First-principles data

Crystal  Case  Method  Remark  Activation barrier from the adsorbed reactant [eV]
surface reaction HCOOH(ads) → HCO(ads) + OH(ads) on CO-covered Ru(0001) (5.9 CO per nm²)  lateral cell area: 1.02 nm²  RPBE//rev-vdW-DF2  the reactant is unbound in this method, so this means little  0.48
NH(a) → H(a) + N(a) dissociation step on the Rh(100) facet  -  rev-vdW-DF2  this method missed its lab check  1.38